Calculated properties

## hexagonal potassium zinc antimonide (KZnSb) (P6₃/mmc)
r²SCAN+rVV10 results
u_rms of K along c at 298 K: 0.137 Å
rms displacement of K perpendicular to c at 298 K: 0.148 Å
u_rms of Zn along c at 298 K: 0.145 Å
rms displacement of Zn perpendicular to c at 298 K: 0.104 Å
u_rms of Sb along c at 298 K: 0.158 Å
rms displacement of Sb perpendicular to c at 298 K: 0.093 Å

## triclinic Rb₂AgAsS₄ (P-1)
r²SCAN+rVV10 results
Rb a-axis RMS displacement at 298 K: 0.171 Å
rms displacement u_rms of Rb along [010] at T = 298 K: 0.172 Å
u_rms of Rb along c at 298 K: 0.182 Å
Ag a-axis RMS displacement at 298 K: 0.180 Å
rms displacement u_rms of Ag along [010] at T = 298 K: 0.225 Å
u_rms of Ag along c at 298 K: 0.157 Å

## orthorhombic EuB₂O₄ (Pbcn)
r2SCAN results
O a-axis RMS displacement at 298 K: 0.083 Å
rms displacement u_rms of O along [010] at T = 298 K: 0.081 Å
u_rms of O along c at 298 K: 0.155 Å

## orthorhombic barium copper scandium selenide (BaCuScSe₃) (Cmcm)
r2SCAN results
Sc a-axis RMS displacement at 298 K: 0.095 Å
rms displacement u_rms of Sc along [010] at T = 298 K: 0.100 Å
u_rms of Sc along c at 298 K: 0.092 Å
Se a-axis RMS displacement at 298 K: 0.091 Å
rms displacement u_rms of Se along [010] at T = 298 K: 0.094 Å
u_rms of Se along c at 298 K: 0.090 Å

## Ba5Ru2O9(O2) (C2/c)
r2SCAN results
Ba a-axis RMS displacement at 298 K: 0.095 Å
rms displacement u_rms of Ba along [010] at T = 298 K: 0.097 Å
u_rms of Ba along c at 298 K: 0.087 Å
Ru a-axis RMS displacement at 298 K: 0.068 Å
rms displacement u_rms of Ru along [010] at T = 298 K: 0.069 Å
u_rms of Ru along c at 298 K: 0.067 Å

## orthorhombic TlBF₄ (Pnma)
r2SCAN results
F a-axis RMS displacement at 298 K: 0.242 Å
rms displacement u_rms of F along [010] at T = 298 K: 0.235 Å
u_rms of F along c at 298 K: 0.239 Å

## monoclinic bismuth gallium aluminum sulfide (BiGaAl₂S₆) (C2/c)
r²SCAN+rVV10 results
Al a-axis RMS displacement at 298 K: 0.163 Å
rms displacement u_rms of Al along [010] at T = 298 K: 0.113 Å
u_rms of Al along c at 298 K: 0.110 Å
S a-axis RMS displacement at 298 K: 0.153 Å
rms displacement u_rms of S along [010] at T = 298 K: 0.133 Å
u_rms of S along c at 298 K: 0.137 Å

## monoclinic KHCO₃ (P2₁/c)
r²SCAN+rVV10 results
K a-axis RMS displacement at 298 K: 0.134 Å
rms displacement u_rms of K along [010] at T = 298 K: 0.133 Å
u_rms of K along c at 298 K: 0.141 Å
H a-axis RMS displacement at 298 K: 0.196 Å
rms displacement u_rms of H along [010] at T = 298 K: 0.152 Å
u_rms of H along c at 298 K: 0.155 Å

## rhombohedral cobalt aluminum oxide (CoAl₃O₆) (R3)
r²SCAN+U results
u_rms of Co along c at 298 K: 0.045 Å
rms displacement of Co perpendicular to c at 298 K: 0.044 Å
u_rms of Al along c at 298 K: 0.054 Å
rms displacement of Al perpendicular to c at 298 K: 0.053 Å
u_rms of O along c at 298 K: 0.059 Å
rms displacement of O perpendicular to c at 298 K: 0.056 Å

## orthorhombic silver palladium oxide (Ag₂PdO₂) (Immm)
r2SCAN results
Ag a-axis RMS displacement at 298 K: 0.167 Å
rms displacement u_rms of Ag along [010] at T = 298 K: 0.103 Å
u_rms of Ag along c at 298 K: 0.130 Å
Pd a-axis RMS displacement at 298 K: 0.092 Å
rms displacement u_rms of Pd along [010] at T = 298 K: 0.087 Å
u_rms of Pd along c at 298 K: 0.121 Å

## monoclinic MgTiW(PO₄)₃ (Cc)
r²SCAN+U results
Mg a-axis RMS displacement at 298 K: 0.078 Å
rms displacement u_rms of Mg along [010] at T = 298 K: 0.106 Å
u_rms of Mg along c at 298 K: 0.091 Å
Ti a-axis RMS displacement at 298 K: 0.067 Å
rms displacement u_rms of Ti along [010] at T = 298 K: 0.075 Å
u_rms of Ti along c at 298 K: 0.070 Å

## Bi4In2S9 (P-3c1)
r²SCAN+rVV10 results
u_rms of Bi along c at 298 K: 0.116 Å
rms displacement of Bi perpendicular to c at 298 K: 0.120 Å
u_rms of In along c at 298 K: 0.121 Å
rms displacement of In perpendicular to c at 298 K: 0.113 Å
u_rms of S along c at 298 K: 0.123 Å
rms displacement of S perpendicular to c at 298 K: 0.116 Å